1. MgZnSSe (space group P3m1): PBEsol+U mean electron effective mass 0.18 electron masses
2. CdZnSSe (space group P3m1), (0001) biaxial strain, ε = -0.75%: LDA (remark: without LO-TO splitting) highest zone-center phonon frequency 292 cm⁻¹
3. Li5NiF8 (space group C2/m): PBE+U net magnetic moment 0.2 μB per atom
4. BaCaSb4 (space group Pm): PBE formation energy -0.7 eV per atom
5. TlInAsBr (space group Fmmm), (001) biaxial strain, ε = -1.5%: PET-MAD-S 1.6 (machine-learned potential) energy relative to the unstrained cell 2.784 meV/atom, mean in-plane stress, positive in tension -0.973 GPa
6. Sn6S3Se2Te (space group P4/mmm): SevenNet-l3i5 (machine-learned potential) formation energy -0.4 eV per atom
7. Nb2N2O (space group I4/mmm), at p = 4.5 GPa: PBEsol density of states within about 0.2 eV of the Fermi level 0.600 states/eV per atom
8. HfSiO4 (space group F-43m), under uniaxial strain of -2.4% in the [111] direction: PBEsol energy relative to the unstrained cell 3.361 meV/atom, uniaxial stress, positive in tension -1.812 GPa
9. K2Na4Ni2O5 (space group P42/mnm): PBE+U net magnetic moment 0.0 μB per atom
10. Sr2Cu2SiGe (space group Pmm2), (001) biaxial strain, ε∥ = +2%, ε⊥ = 0: PBEsol mean distance to the nearest neighbour 2.683 Å, shortest distance from Sr to its first shell of neighbours 3.286 Å, longest distance from Sr to its first shell of neighbours 3.386 Å
11. Sn3PbGe4Si4 (space group Cm), under uniaxial strain of +1% in the [010] direction: vdW-DF-C09 density of states within about 0.4 eV of the Fermi level 0.060 states/eV per atom
12. Hg4S3Se (space group P3m1): Stillinger-Weber (force field) volume 26 Å³ per atom
13. NaNbCl6, freestanding sheet, biaxial strain ε∥ = -1.5%: HSE06@PBE electron affinity 4.6 eV
14. FeWSn2 (space group P21), (010) biaxial strain, ε = +2.4%: PBEsol density of states within about 0.2 eV of the Fermi level 0.818 states/eV per atom, spin polarisation near the Fermi level -45.70 %, largest spin moment on one atom 2.154 μB, energy relative to the unstrained cell 13.83 meV/atom, mean in-plane stress, positive in tension 4.748 GPa
15. CaIrO3-type Ga2O3 (space group Cmcm): HSE06@PBE calculated band gap 3.1 eV [lab value: Ga2O3 (C2/m): band gap = 4.9 eV (bulk)]
16. SnGeS2TeSe, freestanding sheet, uniaxial strain εyy = +1%, y in-plane and ⊥ shortest lattice vector: PBE+rVV10L (remark: doubtful) density of states within about 0.2 eV of the Fermi level 0.230 states/eV per atom